Benchmark for MnAl (Pm-3m)

Lattice constant a: expt.: 2.98 Å (CsCl type) | calculated: LDA 2.881 Å; r2SCAN 3.027 Å; PBEsol 2.914 Å; PBE 2.948 Å